| Compound | System | Theory | Remark | Mean optical permittivity |
|---|---|---|---|---|
| P42/nmc tetragonal ZrO2 containing 12.5% indium and 12.5% niobium on the metal sites | unstressed, disorder represented by a single Zr24In4Nb4O64 quasirandom cell | DFT (LDA) | not checked against measurements | 5.66 |
| tetragonal (P42/nmc) phase of HfO2 doped with Mg on 3.12% of cation sites, with 1.56% of the O sites vacant for charge compensation | polar-phase (001) in-plane lattice, ε_∥ = -3%, this phase in its lowest-energy epitaxial orientation, single quasirandom Hf31MgO63 supercell | DFT (LDA) | not checked against measurements; the tetragonal cell is distorted, and is tetragonal only on average | 5.11 |